Calculated properties

Calculations on the reaction Ru(acac)3 → C15H20O6Ru* + H* (by C-H scission; Ru(acac)3 = tris(acetylacetonato)ruthenium) at a full inhibitor layer of (dimethylamino)trimethylsilane (bound by SiMe3(NMe2) → SiC5H14N* + ½ H2; 1.9 per nm²) on Ru(0001) (clean surface) (1.57 nm² supercell, gas pressure 10 Pa) with transition-state theory on rev-vdW-DF2//r2SCAN+rVV10 (remark: not checked against measurements; an unconfirmed saddle; assumes that the H is carried off; the inhibitors move aside, over an unknown barrier; with estimated vibrations) yield a log10(net TOF / s⁻¹) at 150 °C, without competing reactions of -7.4, a log10(net TOF / s⁻¹) at 250 °C, without competing reactions of -7.3 and a log10(net TOF / s⁻¹) at 350 °C, without competing reactions of -7.2.
Calculations on the reaction O-H* + LaCp3 → O-La(C5H5)2* + CpH (LaCp3 = tris(cyclopentadienyl)lanthanum) at a full inhibitor layer of aniline (bound by aniline + OH* → C6H6N* + H2O; 4.2 per nm²) on a-HfO$_{2}$ (6.7 OH/nm²) (1.19 nm² supercell, gas pressure 10 Pa) with transition-state theory on HSE06-D3(BJ)//r2SCAN+rVV10 (remark: not checked against measurements; a surface atom is drawn up, over an unknown barrier; an unconfirmed saddle; one patch of a glass that a learned potential made; with estimated vibrations) yield a log10(net TOF / s⁻¹) at 150 °C, without competing reactions of -27.1, a log10(net TOF / s⁻¹) at 250 °C, without competing reactions of -22.4 and a log10(net TOF / s⁻¹) at 350 °C, without competing reactions of -19.1.
Calculations on the reaction TiI4 → TiI3* + I* at a full inhibitor layer of aniline (bound by aniline → C6H6N* + ½ H2; 4.5 per nm²) on clean TiN(100) (1.78 nm² supercell, gas pressure 10 Pa) with transition-state theory on rev-vdW-DF2//r2SCAN+rVV10 (remark: not checked against measurements; an unconfirmed saddle; the product can fall back, so it assumes a further step that takes 1 s; with estimated vibrations) yield a log10(net TOF / s⁻¹) at 250 °C, without competing reactions of -22.9, a log10(net TOF / s⁻¹) at 400 °C, without competing reactions of -20.8 and a log10(net TOF / s⁻¹) at 550 °C, without competing reactions of -19.5.
Calculations on the reaction Cl* + SiH3Cl → H* + SiH2Cl2 on Cl-terminated Si$_{0.5}$Ge$_{0.5}$(100)-(2×1) (one Cl per dimer atom) (1.22 nm² supercell, gas pressure 10 Pa) with transition-state theory on HSE06-D3(BJ)//r2SCAN+rVV10 (remark: r2SCAN+rVV10 missed its lab check on sticking probabilities; one random arrangement of the alloy) yield a log10(net TOF / s⁻¹) at 150 °C, without competing reactions of -13.9, a log10(net TOF / s⁻¹) at 250 °C, without competing reactions of -11.2, a log10(net TOF / s⁻¹) at 350 °C, without competing reactions of -9.3 and a log10(net TOF / s⁻¹) at 450 °C, without competing reactions of -7.9.
With transition-state theory on r2SCAN+rVV10, we obtain for the reaction O-H* + MoO2Cl2 → O-MoO2Cl* + HCl at a full inhibitor layer of acetylacetone (enol) (bound by Hacac + OH* → C5H7O2* + H2O; 3.6 per nm²), less one molecule per cell, on a-Al$_{2}$O$_{3}$ (7.2 OH/nm²) (1.11 nm² supercell, gas pressure 10 Pa) (remark: not checked against measurements; from a constrained structure, not a true saddle; one patch of a glass that a learned potential made; the slab has a lower form; the top may be a constrained point on the way into the layer; with estimated vibrations) a log10(net TOF / s⁻¹) at 250 °C, without competing reactions of -0.1, a log10(net TOF / s⁻¹) at 400 °C, without competing reactions of -0.3 and a log10(net TOF / s⁻¹) at 550 °C, without competing reactions of -0.5.
With transition-state theory on optB88-vdW//r2SCAN+rVV10, we obtain for the reaction [C8H17S]* + RuO4 → [C8H17S]ORuO3* at a full inhibitor layer of 1-octanethiol (bound by OctSH → C8H17S* + ½ H2; 6.1 per nm²) on bare Cu(111) (1.48 nm² cell, gas at 10 Pa) (remark: not checked against measurements; from a constrained structure, not a true saddle; the top may be a constrained point on the way into the layer; with estimated vibrations) a log10(net TOF / s⁻¹) at 150 °C, without competing reactions of -20.1, a log10(net TOF / s⁻¹) at 250 °C, without competing reactions of -16.2 and a log10(net TOF / s⁻¹) at 350 °C, without competing reactions of -13.4.
With transition-state theory on rev-vdW-DF2//r2SCAN+rVV10, we obtain for the reaction O-[C3H9Si]* + Cu(hfac)2 → O-Cu(hfac)* + [C3H9Si]hfac (Cu(hfac)2 = bis(hexafluoroacetylacetonato)copper) at a full inhibitor layer of (dimethylamino)trimethylsilane (bound by SiMe3(NMe2) + H* → SiC3H9* + C2H7N; 2.8 per nm²), less one molecule per cell, on a-SiO$_{2}$ (4.1 OH/nm²) (1.45 nm² supercell, gas pressure 10 Pa) (remark: not checked against measurements; from a constrained structure, not a true saddle; one patch of a glass that a learned potential made; the slab has a lower form; with estimated vibrations) a log10(net TOF / s⁻¹) at 150 °C, without competing reactions of -21.1, a log10(net TOF / s⁻¹) at 250 °C, without competing reactions of -17.6 and a log10(net TOF / s⁻¹) at 350 °C, without competing reactions of -15.1.
With transition-state theory on HSE06-D3(BJ)//r2SCAN+rVV10, we obtain for the reaction O-[C3H9Si]* + HfCl4 → O-HfCl3* + [C3H9Si]Cl at a full inhibitor layer of (dimethylamino)trimethylsilane (bound by SiMe3(NMe2) + H* → SiC3H9* + C2H7N; 3.4 per nm²) on (OH + H)/Si(100)-(2×1) (1 OH and 1 H per dimer, all OH on the same side of the row) (1.18 nm² supercell, gas pressure 10 Pa) (remark: not checked against measurements; from a constrained structure, not a true saddle; the final products' energy is unknown; with estimated vibrations) a log10(net TOF / s⁻¹) at 150 °C, without competing reactions of -36.6, a log10(net TOF / s⁻¹) at 250 °C, without competing reactions of -29.8 and a log10(net TOF / s⁻¹) at 350 °C, without competing reactions of -25.2.